Calculated properties

zincblende ClLi by DFT-PBE => calculated lowest direct bandgap 5.950 eV; vs observed: ClLi (rock-salt, Fm-3m): band gap = 9.5 eV (approximate)